Calculated properties

ZrC [Fm-3m, #225], vacancy-mediated rhodium diffusion, on Zr's site, paired with a vacancy of Zr / r2SCAN (remark: not checked against measurements; a lower path may be missing; activation energies built on it missed their lab check) / migration energy for three-dimensional diffusion: 5.42 eV / highest saddle-point energy for solute jumps, relative to the most stable solute–vacancy pair: 4.98 eV
MoSi2 [I4/mmm], Fe migration by the vacancy mechanism, on Mo's site, paired with a vacancy of Mo / RPBE on r²SCAN geometries (remark: not checked against measurements; an upper bound; activation energies built on it missed their lab check) / migration energy in the (001) plane: 5.75 eV / upper bound on the 3D migration barrier: 6.75 eV / highest saddle-point energy for solute jumps, relative to the most stable solute–vacancy pair: 3.94 eV